With scalar-relativistic CCSD(T), we obtain for an isolated pair of neutral Co and Zr atoms (lowest electronic state found, head-on collision, by centre-of-mass energy) (remark: not checked against measurements) a distance of closest approach at 1 eV of 1.572 Å, a distance of closest approach at 3 eV of 1.508 Å, a distance of closest approach at 10 eV of 1.375 Å, a distance of closest approach at 300 eV of 0.795 Å, a distance of closest approach at 1000 eV of 0.595 Å and a distance of closest approach at 3000 eV of 0.4145 Å.
With scalar-relativistic LDA, we obtain for the calcium–scandium neutral-atom pair in isolation (lowest state found, impact parameter b = 0, vs. Ecm) (remark: not checked against measurements) a distance of closest approach at 1000 eV of 0.4789 Å and a distance of closest approach at 3000 eV of 0.316 Å.
Calculations on an isolated pair of neutral Si and Cu atoms (lowest electronic state found, head-on collision, by centre-of-mass energy) with scalar-relativistic Hartree-Fock (remark: not checked against measurements) yield a distance of closest approach at 1000 eV of 0.4615 Å and a distance of closest approach at 3000 eV of 0.3077 Å.
Calculations on the argon–selenium neutral-atom pair in isolation (lowest state found, impact parameter b = 0, vs. Ecm) with scalar-relativistic ωB97M-V (remark: not checked against measurements) yield a distance of closest approach at 1000 eV of 0.528 Å and a distance of closest approach at 3000 eV of 0.3535 Å.
With scalar-relativistic r2SCAN, we obtain for an isolated pair of neutral F and Cl atoms (lowest electronic state found, head-on collision, by centre-of-mass energy) (remark: not checked against measurements) a distance of closest approach at 1000 eV of 0.3508 Å and a distance of closest approach at 3000 eV of 0.2154 Å.
Calculations on the chromium–tin neutral-atom pair in isolation (lowest state found, impact parameter b = 0, vs. Ecm) with scalar-relativistic ωB97M-V (remark: not checked against measurements) yield a distance of closest approach at 1000 eV of 0.610 Å and a distance of closest approach at 3000 eV of 0.430 Å.
With scalar-relativistic CCSD(T), we obtain for an isolated pair of neutral Si and Au atoms (lowest electronic state found, head-on collision, by centre-of-mass energy) (remark: not checked against measurements) a distance of closest approach at 1000 eV of 0.578 Å.
With scalar-relativistic MP2, we obtain for an isolated pair of neutral K and Se atoms (lowest electronic state found, head-on collision, by centre-of-mass energy) (remark: not checked against measurements) a distance of closest approach at 1000 eV of 0.532 Å.
Calculations on the chromium–bromine neutral-atom pair in isolation (lowest state found, impact parameter b = 0, vs. Ecm) with scalar-relativistic PBE0 (remark: not checked against measurements) yield a distance of closest approach at 1 eV of 1.760 Å, a distance of closest approach at 3 eV of 1.685 Å, a distance of closest approach at 10 eV of 1.523 Å, a distance of closest approach at 30 eV of 1.304 Å, a distance of closest approach at 100 eV of 1.032 Å and a distance of closest approach at 300 eV of 0.796 Å.
Calculations on the beryllium–oxygen neutral-atom pair in isolation (lowest state found, impact parameter b = 0, vs. Ecm) with scalar-relativistic PBE0 (remark: not checked against measurements) yield a distance of closest approach at 1000 eV of 0.180 Å and a distance of closest approach at 3000 eV of 0.0912 Å.
With scalar-relativistic ωB97M-V, we obtain for the phosphorus–tantalum neutral-atom pair in isolation (lowest state found, impact parameter b = 0, vs. Ecm) (remark: not checked against measurements; lacks spin-orbit coupling, which matters here) a distance of closest approach at 1 eV of 1.688 Å, a distance of closest approach at 3 eV of 1.635 Å, a distance of closest approach at 10 eV of 1.507 Å, a distance of closest approach at 30 eV of 1.307 Å, a distance of closest approach at 100 eV of 1.042 Å and a distance of closest approach at 300 eV of 0.803 Å.
Calculations on an isolated pair of neutral Ti atoms (lowest electronic state found, head-on collision, by centre-of-mass energy) with scalar-relativistic LDA (remark: not checked against measurements) yield a distance of closest approach at 1000 eV of 0.4881 Å and a distance of closest approach at 3000 eV of 0.3275 Å.
With scalar-relativistic ωB97M-V, we obtain for the oxygen–platinum neutral-atom pair in isolation (lowest state found, impact parameter b = 0, vs. Ecm) (remark: not checked against measurements; lacks spin-orbit coupling, which matters here) a distance of closest approach at 1 eV of 1.382 Å, a distance of closest approach at 3 eV of 1.339 Å, a distance of closest approach at 10 eV of 1.239 Å, a distance of closest approach at 30 eV of 1.092 Å and a distance of closest approach at 100 eV of 0.884 Å.
With scalar-relativistic PBE0, we obtain for the iron–osmium neutral-atom pair in isolation (lowest state found, impact parameter b = 0, vs. Ecm) (remark: not checked against measurements; lacks spin-orbit coupling, which matters here) a distance of closest approach at 1 eV of 1.739 Å, a distance of closest approach at 3 eV of 1.633 Å, a distance of closest approach at 10 eV of 1.452 Å, a distance of closest approach at 30 eV of 1.269 Å and a distance of closest approach at 100 eV of 1.052 Å.
Calculations on the beryllium–chlorine neutral-atom pair in isolation (lowest state found, impact parameter b = 0, vs. Ecm) with scalar-relativistic r2SCAN (remark: not checked against measurements) yield a distance of closest approach at 1000 eV of 0.2645 Å and a distance of closest approach at 3000 eV of 0.1424 Å.
Calculations on the krypton–iridium neutral-atom pair in isolation (lowest state found, impact parameter b = 0, vs. Ecm) with scalar-relativistic ωB97M-V (remark: not checked against measurements) yield a distance of closest approach at 300 eV of 0.941 Å, a distance of closest approach at 1000 eV of 0.696 Å and a distance of closest approach at 3000 eV of 0.512 Å.